{"formula": "Ir2Co", "sg": "C2/m", "case": "(001) surface, 12.0 Å film", "xc": "PBEsol+DMFT", "calculated energy gap [eV]": 0.00}
{"formula": "monoclinic ordered SnS0.5Se1.5", "sg": "#8", "case": "sheet, number of layers: 2", "xc": "DFT-LDA", "remark": "doubtful", "CBM depth below vacuum [eV]": 5.49}
{"formula": "rhombohedral Ti3In2", "sg": "#166", "case": "(0001) slab, film thickness 14.6 Å", "xc": "DFT (PBEsol)", "average DOS within approximately ±0.2 eV of the Fermi level [states/eV per atom]": 0.964, "spin polarization ratio near the Fermi energy [%]": -15.92, "maximum local spin moment [Bohr magnetons]": 0.712}
{"formula": "orthorhombic MgLaNO", "sg": "#26", "case": "V_N⁰ defect, calculated in a cell of 32 atoms", "xc": "HSE12s", "calculated max. energy gap near E_F [eV]": 0.820, "calculated electronic gap between occupied and empty levels [eV]": 0.820, "net spin magnetisation per cell [Bohr magnetons]": 1, "maximum local spin moment [Bohr magnetons]": 0.060}